DFT results

A neutral Ir vacancy (site 3 of 5) in Nb5Ir7 (Pmm2) (24-atom cell) was studied in MS0, where its electronic density of states near the Fermi level (within about 0.4 eV) equals 0.816 states/eV per atom.
Within DFT (LDA), InGaAl4Sb2As4 (Cm, #8) (remark: doubtful: it includes the strain energy of another functional's geometry) is found to have a heat of formation of -0.28 eV atom⁻¹.
The (101) surface of Ti4NbGe3 (I4/mcm) (6.8 Å film) was studied in DFT (r2SCAN), where its electronic density of states near the Fermi level (within about 0.2 eV) equals 0.940 states/eV per atom.
Au at the Pd position (next to 5 Al and 7 Pd) in Pd5Al3 (Pbam, #55) (1 of 20 replaced) was studied in PET-OMat-S (machine-learned potential), where its ΔE_sub equals 0.70 eV.
ZnSiO3 (Pnma) was studied in HISS, where its theoretical energy band gap equals 7.15 eV.
A (110) film of TaAu2Cu (about 8 Å thick, with Pd for the outermost Au) was studied in DFT (r2SCAN) (remark: doubtful), where its electronic density of states near the Fermi level (within about 0.2 eV) equals 0.675 states/eV per atom.
A neutral vanadium vacancy in HfVAl2 (P4/mmm, #123) (32-atom cell, chemical potentials of the pure elements) was studied in DFT (r2SCAN), where its formation enthalpy equals 0.99 eV.
Within MS-B86bl, a neutral Cu antisite on the Ag site (4-fold site) in La2Ag3CuAl4 (P-4m2, #115) (40-atom cell, chemical potentials of the pure elements) (remark: doubtful: it includes the strain energy of another functional's geometry) is found to have a formation enthalpy of 0.04 eV.
Within DFT (LDA), Rh at the Ti position in C15 TiCr2 (1 of 8 replaced) is found to have an electronic density of states near the Fermi level (within about 0.4 eV) of 0.920 states/eV per atom.
Within hybrid DFT (HSE06), the (110) surface of Ba4Bi2S (C2/m) (8.9 Å film) is found to have a theoretical energy band gap of 1.08 eV.
Within PBEsol+D3(BJ), AgCuAl2Se4 (Amm2, #38) is found to have an orientationally averaged effective hole mass (harmonic average) of 0.331 m_0.
Pt5NiGe3 (Amm2, #38) was studied in r2SCAN+rVV10, where its electronic density of states near the Fermi level (within about 0.2 eV) equals 0.258 states/eV per atom.